## PbHfO3 (space group R3c, no. 161)
PBE results
ρ_calc: 9.88 g cm⁻³
energy above the convex hull of competing phases: 8 meV per atom
atomisation energy per atom: 6.25 eV atom⁻¹

## ZrCoSn (space group P-62m), no spin
r2SCAN results
bulk modulus B: 150 GPa

## EuZr(BO3)2 (space group P63/m, no. 176)
r²SCAN+U, with Eu²⁺ and U = 5 eV results
position of the lowest unoccupied 4f level (r2SCAN+U): 13.2 eV
highest filled 4f level in r2SCAN+U: 2.4 eV

## Li4AlTaN4 (space group P2/m, no. 10)
HSE06 results
formation enthalpy: -0.9 eV atom⁻¹

## LiBeP (space group P4/nmm)
r2SCAN results
bulk modulus B: 65 GPa

## V2AlC MAX phase (space group P63/mmc)
r2SCAN results
bulk modulus B: 186 GPa
measured: bulk modulus = 152 GPa (sound velocities)

## Hf3Ti2N4Cl2 (space group P-3m1, no. 164)
PBE results
formation enthalpy: -1.6 eV atom⁻¹

## Ba2La2Cu2Ti2O11 (space group P4/mmm, no. 123)
r2SCAN results
atomic volume: 13 Å^3/atom

## MnFe3As4 (space group P21/m)
r2SCAN results
net magnetic moment μ: 0.0 μ_B/atom

## CeMgF6 (space group Fm-3m, no. 225)
the RPA on the volume (on PBEsol's orbitals) results
volume in the random-phase approximation: 17.81 Å^3/atom

## La2Pt3Sn3 (space group P63/mcm), no spin
r2SCAN results
atomic volume: 26 Å^3/atom

## LiBeF3 (space group R-3c)
PBE0 results
atomic volume: 10 Å^3/atom

## B2Se3 (space group Pnma, no. 62)
r²SCAN+rVV10 results
net magnetic moment μ: 0.0 μ_B/atom

## Th3SiC (space group Cmcm, no. 63)
r2SCAN results
ρ_calc: 10.12 g cm⁻³
energy above the convex hull of competing phases: 31 meV per atom
atomisation energy per atom: 6.51 eV atom⁻¹
D(EF): 0.65 per eV per atom

## LaVGe (space group I4/mmm)
r2SCAN results
energy above the convex hull of competing phases: 103 meV per atom
D(EF): 0.31 per eV per atom

## Co3RhN (space group Pm-3m, no. 221)
r2SCAN results
computed Eg: 0.0 eV

## LuIr2 (space group Fd-3m, no. 227)
r2SCAN results
shear modulus: 101 GPa
E-modulus: 265 GPa

## Rb2FeCl6 (space group Fm-3m, no. 225)
r²SCAN+U+rVV10 results
atomic volume: 26 Å^3/atom

## Hf7O8N4 (space group P1), gap: HSE06, wavelength: 589, thickness: 500
r²SCAN+rVV10 results
computed Kane energy at the minimum direct band gap: 0.04 eV

## Li2PdI4 (space group I4/m, no. 87)
r²SCAN+rVV10 results
net magnetic moment μ: 0.0 μ_B/atom

## GdTi3Ni3Sn4 (space group R3m, no. 160)
r2SCAN results
computed Eg: 0.0 eV

## BiBO3 (space group Ama2)
r²SCAN+rVV10 results
net magnetic moment μ: 0.0 μ_B/atom

## IrVO4 (space group P21)
r2SCAN results
net magnetic moment μ: 0.0 μ_B/atom

## Si2O3ClF (space group P3, no. 143)
r²SCAN, of the electrons alone, at long wavelengths results
index of refraction (n): 1.434
double refraction: 0.029